Simulation summary

compound & symmetry & method & average volume per atom [Å^3/atom] \\
\hline
Sc2Mg3Ag3 & P4/mmm & r²SCAN & 19.9 \\